Simulation summary

With r²SCAN, we obtain for technetium on the silicon site (TcSi) in zinc-blende SiGe in No. 216 (alloy with ordered site occupancies, energetically preferred defect structure taken separately for each charge) (remark: not checked against measurements) a diagonal component of the isotropic elastic dipole tensor, P11 = P22 = P33 (charge state -1, EF at VBM, positive for lattice expansion) of 0.9 eV.
With r²SCAN, we obtain for bismuth on a lattice site (BiGe) in germanium (Ge) (lowest-energy configuration for each charge state) a diagonal component of the isotropic elastic dipole tensor, P11 = P22 = P33 (charge state +1, EF at VBM, positive for lattice expansion) of 8.1 eV.
With HSE06, we obtain for gold on the indium site (AuIn) in indium monophosphide (InP) (lowest-energy configuration for each charge state) a diagonal component of the isotropic elastic dipole tensor, P11 = P22 = P33 (charge state -2, EF at VBM, positive for lattice expansion) of -2.6 eV.
With PBEsol, we obtain for rhenium on a lattice site (ReCo) in face-centered cubic cobalt metal (remark: the same calculation in RPBE missed its lab check) a principal value of the isotropic elastic dipole tensor, P (positive = expansive) of 2.8 eV.
Calculations on bismuth on the boron site (BiB) in cubic boron monoarsenide (lowest-energy configuration for each charge state) with HSE06 (remark: not checked against measurements) yield a diagonal component of the isotropic elastic dipole tensor, P11 = P22 = P33 (charge state +2, EF at VBM, positive for lattice expansion) of 25.8 eV.
With DD-r²SCAN, we obtain for Mo on Ga's site in zinc-blende GaAs in F-43m (in its lowest form at each charge) a diagonal component of the isotropic elastic dipole tensor, P11 = P22 = P33 (charge state +1, EF at VBM, positive for lattice expansion) of 2.5 eV.
With PBEsol, we obtain for the complex formed by the vacancy and vanadium on a lattice site in metallic silver (Ag) (lowest-energy structure on the migration pathway) (remark: a rival form or path lies close; this method missed its lab check) a principal value of the isotropic elastic dipole tensor, P (positive = expansive) of -4.7 eV.
With r²SCAN, we obtain for interstitial Mn in zinc-blende ZnS in F-43m (in the lowest form on its migration path) (remark: not checked against measurements) a diagonal component of the isotropic elastic dipole tensor, P11 = P22 = P33 (charge state +2, EF at VBM, positive for lattice expansion) of 12.1 eV.
With r²SCAN, we obtain for a magnesium interstitial (Mgᵢ) in calcium difluoride (CaF₂) in No. 225 (lowest-energy structure on the migration pathway) (remark: a rival form or path lies close; not checked against measurements) a diagonal component of the isotropic elastic dipole tensor, P11 = P22 = P33 (charge state +2, EF at VBM, positive for lattice expansion) of 8.9 eV.
Calculations on a zinc interstitial (Znᵢ) in gallium monophosphide (GaP) (lowest-energy structure on the migration pathway) with HSE06 (remark: not checked against measurements) yield a diagonal component of the isotropic elastic dipole tensor, P11 = P22 = P33 (charge state +2, EF at VBM, positive for lattice expansion) of 9.4 eV.
With HSE06, we obtain for manganese on the aluminum site (MnAl) in aluminium arsenide (AlAs) (lowest-energy configuration for each charge state) (remark: not checked against measurements) a diagonal component of the isotropic elastic dipole tensor, P11 = P22 = P33 (charge state -1, EF at VBM, positive for lattice expansion) of 2.7 eV.
With PBEsol, we obtain for molybdenum on a lattice site (MoNb) in columbium (Nb) (remark: this method missed its lab check) a principal value of the isotropic elastic dipole tensor, P (positive = expansive) of -2.9 eV.